rock-salt CaO (Fm-3m); r2SCAN; m*_e along the lightest axis 0.57 m₀; electron effective mass in the heaviest direction 0.57 m₀; vertical energy gap from the conduction band edge to the next band up 4.64 eV; minimum energy separation to the next conduction band for states near the CBM 4.41 eV; energy separation between the CBM and the opposite-spin conduction band edge 0.00 eV; m_h* along the lightest direction 1.41 m₀; vs lab value: CaO (phase not stated): electron mass = 0.68 m_e (700 to 800 K, polaron, Hall mobility)
HgP (#12); r2SCAN; m*_e along the lightest axis 0.14 m₀; electron effective mass in the heaviest direction 0.71 m₀; vertical energy gap from the conduction band edge to the next band up 3.34 eV; minimum energy separation to the next conduction band for states near the CBM 1.05 eV; energy separation between the CBM and the opposite-spin conduction band edge 0.00 eV; m_h* along the lightest direction 0.26 m₀
CsCuSe (Pmma); r2SCAN; m*_e along the lightest axis 0.19 m₀; electron effective mass in the heaviest direction 0.69 m₀; vertical energy gap from the conduction band edge to the next band up 0.68 eV; minimum energy separation to the next conduction band for states near the CBM 0.65 eV; energy separation between the CBM and the opposite-spin conduction band edge 0.00 eV; m_h* along the lightest direction 0.65 m₀
Ga2GeS (#122); a calculation of effective masses (r²SCAN on HSE06's structure, without spin-orbit coupling); m*_e along the lightest axis 0.08 m₀; electron effective mass in the heaviest direction 0.09 m₀; conduction-band density of states effective mass 0.08 m₀; vertical energy gap from the conduction band edge to the next band up 0.95 eV; minimum energy separation to the next conduction band for states near the CBM 0.86 eV; energy separation between the CBM and the opposite-spin conduction band edge 0.00 eV
MgCu2SiTe4 (#121); r²SCAN+rVV10; m*_e along the lightest axis 0.34 m₀; electron effective mass in the heaviest direction 0.57 m₀; vertical energy gap from the conduction band edge to the next band up 1.29 eV; minimum energy separation to the next conduction band for states near the CBM 0.41 eV; energy separation between the CBM and the opposite-spin conduction band edge 0.00 eV; m_h* along the lightest direction 0.49 m₀
pyrophanite (TiMnO3); r²SCAN+U; m*_e along the lightest axis 3.58 m₀; electron effective mass in the heaviest direction 9.68 m₀; vertical energy gap from the conduction band edge to the next band up 0.28 eV; minimum energy separation to the next conduction band for states near the CBM 0.03 eV; energy separation between the CBM and the opposite-spin conduction band edge 0.00 eV; m_h* along the lightest direction 3.92 m₀
CdSiN2 (#33); r2SCAN; m*_e along the lightest axis 0.30 m₀; electron effective mass in the heaviest direction 0.39 m₀; vertical energy gap from the conduction band edge to the next band up 2.57 eV; minimum energy separation to the next conduction band for states near the CBM 2.45 eV; energy separation between the CBM and the opposite-spin conduction band edge 0.00 eV; m_h* along the lightest direction 0.55 m₀
tetragonal CdP2; r2SCAN; m*_e along the lightest axis 0.56 m₀; electron effective mass in the heaviest direction 0.82 m₀; vertical energy gap from the conduction band edge to the next band up 0.18 eV; minimum energy separation to the next conduction band for states near the CBM 0.01 eV; energy separation between the CBM and the opposite-spin conduction band edge 0.00 eV; m_h* along the lightest direction 0.62 m₀
AlSiTe (R-3m); r2SCAN; m*_e along the lightest axis 0.58 m₀; electron effective mass in the heaviest direction 1.18 m₀; vertical energy gap from the conduction band edge to the next band up 0.12 eV; minimum energy separation to the next conduction band for states near the CBM 0.01 eV; energy separation between the CBM and the opposite-spin conduction band edge 0.00 eV; m_h* along the lightest direction 0.19 m₀
Ag24OS7F8 (#146); r2SCAN; m*_e along the lightest axis 0.38 m₀; electron effective mass in the heaviest direction 0.40 m₀; vertical energy gap from the conduction band edge to the next band up 1.19 eV; minimum energy separation to the next conduction band for states near the CBM 1.08 eV; energy separation between the CBM and the opposite-spin conduction band edge 0.00 eV; m_h* along the lightest direction 1.88 m₀
chalcopyrite CuBSe2; a calculation of effective masses (r²SCAN on HSE06's structure, without spin-orbit coupling); m*_e along the lightest axis 0.37 m₀; electron effective mass in the heaviest direction 0.65 m₀; conduction-band density of states effective mass 0.44 m₀; vertical energy gap from the conduction band edge to the next band up 0.64 eV; minimum energy separation to the next conduction band for states near the CBM 0.64 eV; energy separation between the CBM and the opposite-spin conduction band edge 0.00 eV
Ba3Al2P4 (Pnma); r2SCAN; m*_e along the lightest axis 0.68 m₀; electron effective mass in the heaviest direction 2.42 m₀; vertical energy gap from the conduction band edge to the next band up 0.19 eV; minimum energy separation to the next conduction band for states near the CBM 0.02 eV; energy separation between the CBM and the opposite-spin conduction band edge 0.00 eV; m_h* along the lightest direction 1.14 m₀
chalcopyrite ZnGeP2; r2SCAN; m*_e along the lightest axis 0.32 m₀; electron effective mass in the heaviest direction 0.48 m₀; vertical energy gap from the conduction band edge to the next band up 0.36 eV; minimum energy separation to the next conduction band for states near the CBM 0.00 eV; energy separation between the CBM and the opposite-spin conduction band edge 0.00 eV; m_h* along the lightest direction 0.37 m₀; vs lab value: hole mass = 0.5 m_e (260 to 430 K, transport)
Ruddlesden–Popper Ti3Sr4O10; r2SCAN; m*_e along the lightest axis 0.45 m₀; vertical energy gap from the conduction band edge to the next band up 0.02 eV; minimum energy separation to the next conduction band for states near the CBM 0.01 eV; energy separation between the CBM and the opposite-spin conduction band edge 0.00 eV; m_h* along the lightest direction 1.91 m₀; highest hole effective mass in any crystal direction 7.05 m₀
cubic CdO2 (Pa-3); r2SCAN; m*_e along the lightest axis 2.51 m₀; electron effective mass in the heaviest direction 2.51 m₀; vertical energy gap from the conduction band edge to the next band up 1.68 eV; minimum energy separation to the next conduction band for states near the CBM 1.11 eV; energy separation between the CBM and the opposite-spin conduction band edge 0.00 eV; m_h* along the lightest direction 1.24 m₀
Y2Se3 (#70); a calculation of effective masses (r²SCAN on HSE06's structure, without spin-orbit coupling); m*_e along the lightest axis 0.35 m₀; electron effective mass in the heaviest direction 0.55 m₀; conduction-band density of states effective mass 0.92 m₀; vertical energy gap from the conduction band edge to the next band up 0.00 eV; minimum energy separation to the next conduction band for states near the CBM 0.00 eV; energy separation between the CBM and the opposite-spin conduction band edge 0.00 eV
double perovskite ScAgCs2Br6; r2SCAN; m*_e along the lightest axis 5.95 m₀; electron effective mass in the heaviest direction 5.95 m₀; vertical energy gap from the conduction band edge to the next band up 0.02 eV; minimum energy separation to the next conduction band for states near the CBM 0.00 eV; energy separation between the CBM and the opposite-spin conduction band edge 0.00 eV; m_h* along the lightest direction 0.88 m₀
ordered Hg0.2Zn0.8S (#160); r²SCAN+rVV10; m*_e along the lightest axis 0.19 m₀; electron effective mass in the heaviest direction 0.20 m₀; vertical energy gap from the conduction band edge to the next band up 1.56 eV; minimum energy separation to the next conduction band for states near the CBM 1.29 eV; energy separation between the CBM and the opposite-spin conduction band edge 0.00 eV; m_h* along the lightest direction 0.88 m₀
GaScO3 (#12); r2SCAN; m*_e along the lightest axis 0.42 m₀; electron effective mass in the heaviest direction 0.62 m₀; vertical energy gap from the conduction band edge to the next band up 0.55 eV; minimum energy separation to the next conduction band for states near the CBM 0.47 eV; energy separation between the CBM and the opposite-spin conduction band edge 0.00 eV; m_h* along the lightest direction 1.43 m₀